tetragonal AuPd12Fe3 in P4/mmm, no. 123 was studied in r2SCAN meta-GGA, where its states at Fermi level with spin-orbit coupling equals 0.64 per eV per atom.
Within r2SCAN+rVV10, triclinic C20H13F3N2O2 in P-1, no. 2 is found to have a formation energy of -0.18 eV/atom.
orthorhombic HfTe5 in Cmcm, no. 63 was studied in r2SCAN+rVV10, where its field gradient Vzz (Hf) equals -6.75 ×10²¹ V/m², its field gradient's asymmetry (Hf) equals 0.06, its quadrupole coupling size (Hf) equals 550 MHz and its highest NQR line (Hf) equals 118 MHz.
Within HSE06 hybrid DFT, CaLaAuSe3 in Cmcm is found to have a theoretical least direct gap of 1.91 eV, a theoretical band gap with spin-orbit coupling of 1.85 eV and a theoretical least direct gap with spin-orbit coupling of 1.85 eV.